Simulation summary

r2SCAN+rVV10 gives the reaction SiHCl3(g) → SiHCl2* + Cl* (dissociative adsorption; SiHCl2 goes to the Ge atom and Cl to the Si atom) at neighbouring atoms of two dimers in one row (bare Si and bare Ge) on otherwise H-saturated Si(001)(2×1) (in-plane supercell area 2.36 nm²) a Si-Ge distance at the transition state (a bond that the reaction forms) of 3.05 Å, a Cl-Si distance at the transition state (a bond that the reaction forms) of 2.48 Å, a Si-Cl distance at the transition state (a bond that the reaction breaks) of 2.16 Å and a lower bound on the transition state's imaginary frequency of 99 cm-1.